{"formula": "Co3Rh2", "sg": "I4/mmm", "case": "at 6 GPa", "xc": "PBEsol", "density of states within about 0.2 eV of the Fermi energy [states/eV per atom]": 1.316, "spin polarization near the Fermi level [%]": -19.87, "maximum atom-resolved spin moment [Bohr magnetons]": 1.621, "magnetocrystalline anisotropy energy (positive for an easy axis) [meV per atom]": -0.089, "volumetric magnetocrystalline anisotropy Kmc (positive for easy axis, negative for easy plane) [MJ/m³]": -1.241, "mL (most magnetic element) [Bohr magnetons]": 0.061}
{"formula": "AuPdP2", "sg": "P-3m1", "case": "at 2 GPa", "xc": "HSE06", "calculated energy band gap [eV]": 0.00}
{"formula": "TlCuPdZr", "sg": "F-43m", "xc": "r2SCAN", "formation energy [eV per atom]": -0.31}
{"formula": "ordered PbZn1.5Hg0.5Te3", "sg": "C2/m", "xc": "r2SCAN", "density of states within about 0.4 eV of the Fermi energy [states/eV per atom]": 0.251}
{"formula": "YPt2Sn", "sg": "P63/mmc", "case": "-3% uniaxial strain along [1-100]", "xc": "r2SCAN", "volume per atom [A^3/atom]": 20.0}
{"formula": "ordered Mg0.25Zn0.75S0.5Se0.5", "sg": "Cmm2", "xc": "PBEsol", "bulk elastic modulus [GPa]": 66}
{"formula": "Ga2AuPd", "sg": "P4/mmm", "xc": "HSE03", "remark": "doubtful", "average vF [10⁵ m/s]": 11.03}
{"formula": "Pb2CdS3", "sg": "I4/mmm", "case": "+0.5% biaxial strain in the (110) plane", "xc": "DSH", "calculated direct gap Eg,dir [eV]": 1.595}
{"formula": "SnScGd", "sg": "I4/mmm", "xc": "PET-OMat-S (machine-learned potential)", "arithmetic mean of the Voigt and Reuss shear moduli [GPa]": 29.79, "isotropic Young's modulus in the Voigt–Reuss–Hill (VRH) scheme [GPa]": 75.41, "elastic tensor component C11 [GPa]": 77.76, "elastic tensor component C12 [GPa]": 42.60, "elastic tensor component C13 [GPa]": 32.70, "elastic tensor component C33 [GPa]": 114.2}
{"formula": "Ta2TiSe4", "sg": "C2/m", "xc": "HSE06", "maximum atom-resolved spin moment [Bohr magnetons]": 1.228}
{"formula": "ordered Hg0.375Mg0.625S0.875Se0.125", "sg": "P3m1", "case": "+2% isotropic strain within the (0001) plane", "xc": "rSCAN", "harmonic mean of the directional hole effective masses [m0]": 0.425}
{"formula": "NbHf2S3Te3", "sg": "P3m1", "xc": "SOGGA", "calculated energy band gap [eV]": 0.00}
{"formula": "NiPt2Pd3Fe2", "sg": "Pmm2", "xc": "r²SCAN-L", "total magnetic moment per atom [μB/atom]": 0.99}
{"formula": "ZrLa2PbO6", "sg": "R32", "xc": "GW (G0W0@PBE)", "calculated direct gap Eg,dir [eV]": 2.514}
{"formula": "CuMn7O8", "sg": "P4/mmm", "case": "in the Mg7CuO8 lattice", "xc": "PBEsol", "bulk elastic modulus [GPa]": 158}
{"formula": "Ru2SrGeAs", "sg": "Fmm2", "case": "I4mm site ordering", "xc": "PBEsol", "remark": "doubtful: it relaxed to a cell whose proportions differ from the given one's by over 8%", "volume per atom [A^3/atom]": 18.7}